Calculated properties

We ran PBE+SOC on orthorhombic ordered Ga₀.₅Al₀.₅P (Pmc2₁) (shear strain of +1.12% between the [010] and [001] directions) and found that its hole conductivity effective mass (directional harmonic mean) is 0.383 mₑ.
When cubic rubidium aluminate (Fd-3m) ((110) plane strained biaxially by +3%, remaining dimensions unchanged) is calculated with PBE, the mean distance to the closest neighbouring atom is 2.188 Å, the smallest first-neighbour distance of aluminum is 1.780 Å and the maximum first-shell Al–neighbour separation r_max is 1.804 Å.
When ZrGeO4 (P-4m2) is calculated with WC (remark: doubtful), the hole conductivity effective mass (directional harmonic mean) is 1.595 mₑ.
We ran RPBE on 4H-germanium (P6₃/mmc) ((0001) in-plane biaxial strain of +2.4%) and found that its calculated E_gap is 0.00 eV.